DFT results

Calculations on YScCu2Ga2 (space group P-3m1) with vdW-DF-cx yield a formation energy of -0.5 eV/atom.
Calculations on Pb3SnS2Se2 (space group Cmmm, orthorhombic) (external pressure of 2 GPa) with r2SCAN+SOC yield a volume of 26 Å³/atom.
With GGA-PBEsol, we obtain for LaYAg2 (space group Fm-3m, cubic) a density of states within about 0.2 eV of the Fermi level of 0.877 states/eV per atom, a mean Fermi velocity of 3.293 10⁵ m/s, a shear modulus (Hill average) of 20.32 GPa, a Young's modulus (Hill average) of 55.22 GPa, an elastic constant C11 of 84.88 GPa and an elastic constant C12 of 55.51 GPa.
With GGA-PBEsol, we obtain for Cs2Ca2AsBi (space group P4mm) (remark: doubtful) a mean electronic relative permittivity of 6.794, a mean lattice thermal conductivity at 300 K of 0.990 W/(m K), a lattice thermal conductivity across the c axis at 300 K of 1.260 W/(m K), a lattice thermal conductivity along the c axis at 300 K of 0.451 W/(m K), a mean lattice thermal conductivity at 300 K with a single isotope of each element of 1.000 W/(m K) and a long-wavelength refractive index (mean over directions) of 2.607.
Calculations on CsRb2LuI6 (space group R3) with GGA-PBEsol yield an elastic constant C33 of 8.96 GPa, an elastic constant C44 of 4.36 GPa, a Poisson's ratio (Hill average) of 0.365, a longitudinal speed of sound in a polycrystal of 1.821 km/s, a transverse speed of sound in a polycrystal of 0.839 km/s and an elastic Debye temperature of 75.86 K.
Calculations on Ag2La2ON3 (space group Pm) with PBEsol+SOC yield a density of states within about 0.2 eV of the Fermi level of 0.505 states/eV per atom.
Calculations on MgBeHg2S4 (space group I-42m) with GGA-PBEsol yield a lowest optical phonon at the zone centre (negative if imaginary) of 40.69 cm⁻¹.
Calculations on MoZnAl2 (space group I-4m2, tetragonal) with GGA-PBEsol yield a formation energy of -0.3 eV/atom.
With rVV10, we obtain for Hg3GeO4 (space group P1, triclinic) a lattice constant a of 5.243 Å, a lattice constant c of 5.790 Å, a density of 8.430 g/cm³ and a mean distance to the nearest neighbour of 1.927 Å.
With SevenNet-l3i5+D3(BJ) (machine-learned potential), we obtain for AgBiOSe (space group P4/nmm, tetragonal) a shear modulus (Hill average) of 25.99 GPa, a Young's modulus (Hill average) of 70.49 GPa, an elastic constant C11 of 128.8 GPa, an elastic constant C12 of 73.40 GPa, an elastic constant C13 of 59.25 GPa and an elastic constant C33 of 102.3 GPa.
Calculations on NiZnSi (space group P42/mmc) with r²SCAN yield a density of 6.112 g/cm³, a mean distance to the nearest neighbour of 2.379 Å, a lattice constant a of 3.975 Å, a lattice constant c of 5.234 Å and a mean distance from the Si site to its 10 nearest neighbours of 2.599 Å.
Calculations on SrCaSb4 (space group P-1) (+1% biaxial strain in the (001) plane, other dimensions held) with r²SCAN (remark: without LO-TO splitting) yield a highest zone-center phonon frequency of 168 cm-1.
Calculations on In4AlAs2Bi3 (space group Imm2) with GGA-PBEsol yield a bulk modulus of 44 GPa.
With GGA-PBEsol, we obtain for AlHf4N4 (space group I4/m, tetragonal) a density of states within about 0.2 eV of the Fermi level of 0.418 states/eV per atom, a shear modulus (Hill average) of 96.44 GPa, a Young's modulus (Hill average) of 251.3 GPa, an elastic constant C11 of 295.6 GPa, an elastic constant C12 of 213.0 GPa and an elastic constant C13 of 93.44 GPa.
Calculations on TiAs2O6Br2 (space group P-3) with evGW0@r2SCAN (remark: doubtful: the cells may differ in a second way, such as a distortion that only some of them made, so their differences needn't come from the stated change) yield a calculated smallest direct gap of 4.516 eV.
With GGA-PBEsol, we obtain for Sr2Sc3InO8 (space group Cm, monoclinic) a calculated smallest direct gap of 3.039 eV.
With r2SCAN+D3(BJ), we obtain for Al3GaP2As2 (space group Amm2) (+1.6% uniaxial strain along [100]) a volume of 22 Å³/atom.
Calculations on Ruddlesden-Popper Ba2ZrO4 ([100] axis strained by +2%, remaining dimensions unchanged) with HSE yield a calculated band gap of 4.5 eV.
With SevenNet-l3i5 (machine-learned potential), we obtain for Ba2IrZnN (space group P4/mmm, tetragonal) (remark: without LO-TO splitting) a highest zone-center phonon frequency of 587 cm-1.
With HSE, we obtain for Sr6S5Se (space group C2/m) (+2.25% biaxial strain in the (001) plane) a longest distance from Se to its first shell of neighbours of 3.118 Å and a strain normal to the (001) plane of -1.708 %.
Calculations on LaHgSbO (space group P4/nmm, tetragonal) with GGA-PBEsol yield a volume of 22 Å³/atom.
Calculations on SrCaAuSb (space group F-43m, cubic) (uniaxial strain ε = -0.75% along [100]) with PET-OMAD-S (machine-learned potential) yield an energy relative to the unstrained cell of 0.230 meV/atom and a uniaxial stress, positive in tension of -0.377 GPa.
With CHGNet 0.3.0 (machine-learned potential), we obtain for LaNi2P2 (space group I4/mmm, tetragonal) (external pressure of 6 GPa) (remark: without LO-TO splitting) a highest zone-center phonon frequency of 288 cm-1.
Calculations on Sr3CaAu4P4 (space group C2/m, monoclinic) with r²SCAN yield a formation energy of -1.0 eV/atom.